Computed values

| Formula | System | Theory | Remark | Effective correlation energy U [eV] |
|---|---|---|---|---|
| substitutional N at the O site in amorphous InGaZnO4 | O site, defect-free cell: d(O–Zn) = 1.97 Å, d(O–Ga) = 2.01 Å, d(O–In) = 2.11, 2.54 Å | HSE06 (relaxed in HSE06) | a learned potential made the glass; not checked against measurements, and a related check on crystals missed; one site in one model | 0.21 |